| compound | space group | system | method | remark | result |
|---|---|---|---|---|---|
| Sc4As2S3 | No. 164 | - | r2SCAN+rVV10 | - | modulus of rigidity 28 GPa; E 71 GPa |
| CuAu5Tl3As4P2 | P21/m | - | r2SCAN | - | density 9.72 g/cm^3; E_hull (compound itself excluded from the hull) 62 meV per atom; E_coh 3.11 eV atom⁻¹; density of states at the Fermi level 0.33 per eV per atom |
| magnesium ditantalate | No. 146 | - | r2SCAN | - | density 7.36 g/cm^3; E_hull (compound itself excluded from the hull) 58 meV per atom; E_coh 6.91 eV atom⁻¹ |
| KBaTaNb4O9 | No. 99 | - | r2SCAN | - | atomic volume 13.1 Å3/atom |
| Co4Pt3 | No. 65 | - | r2SCAN | - | density 14.99 g/cm^3; E_hull (compound itself excluded from the hull) 42 meV per atom; E_coh 5.23 eV atom⁻¹; density of states at the Fermi level 0.73 per eV per atom |
| KCuP2S6 | I4/mcm | no spin | r2SCAN | - | atomic volume 28.2 Å3/atom |
| η-Hf3N2 (01-15) | No. 166 | - | r2SCAN | on (01−15), next to Hf | ΔE‡_diss(H2O*, r²SCAN) 0.20 eV; r2SCAN transition-state energy for H2O dissociation -0.67 eV; E_ads(dissociated H2O, adjacent fragments, r2SCAN) -3.99 eV |
| Cs11La13N2Se3S20 | Pm | - | r2SCAN | - | density 4.47 g/cm^3; E_hull (compound itself excluded from the hull) 29 meV per atom; E_coh 4.85 eV atom⁻¹ |
| NaBi2 | No. 71 | - | PBEsol | - | density 8.09 g/cm^3; density of states at the Fermi level 0.43 per eV per atom |
| PtSe4 | No. 14 | - | r2SCAN+D4 | - | bulk modulus 36 GPa |
| Na2VO3 | No. 36 | - | r2SCAN | the magnetic order is undecided | net magnetic moment μ 0.17 Bohr magnetons per atom |
| YTiAl | No. 139 | - | r2SCAN | - | bulk modulus 72 GPa |
| SrZnPF | No. 129 | - | r2SCAN | - | enthalpy of formation -2.13 eV atom⁻¹ |
| Sc5Se6S2 | P21 | (100) surface | r2SCAN+rVV10 | - | E_vac − E_F 5.73 eV |
| PbZnO2 | No. 186 | - | HSE06 | - | computed direct gap E_g^dir 3.83 eV |
| Nb3PbC2S2 | R-3m | (0001) surface | r2SCAN | - | surface energy per unit area 0.34 J/m2 |
| MgHg4SeS4 | No. 82 | - | r2SCAN+rVV10 | - | modulus of rigidity 14 GPa; E 39 GPa |
| dibismuth tetroxide (110) | No. 15 | - | r2SCAN | - | surface energy per unit area 0.65 J/m2 |
| Sn9Sb6OSe2 | No. 157 | - | r2SCAN | - | enthalpy of formation -0.14 eV atom⁻¹ |
| MoSi2P4 | No. 160 | - | r2SCAN | - | density 3.43 g/cm^3; E_hull (compound itself excluded from the hull) -8 meV per atom; E_coh 4.43 eV atom⁻¹ |
| Y2SiO4S | No. 57 | - | HSE06 | - | computed bandgap energy 3.70 eV |
| Ag16Hg7PdGe8S32 | P1 | - | r2SCANh | - | net magnetic moment μ 0.03 Bohr magnetons per atom |
| Pd3AuZn3In | No. 160 | - | r2SCAN | - | atomic volume 15.2 Å3/atom |
| SrLa2BeN3 | No. 123 | - | PBEsol | - | bulk modulus 102 GPa |